Simulation summary

Ti4Ni4Ge2PtSi (space group Pm)
functional: SevenNet-l3i5 (machine-learned potential)
energy of mixing ΔE_mix (reference states: Ti2Ni2GeSi and Ti2Ni2GePt, both in space group Pmn21): 9.552 meV atom⁻¹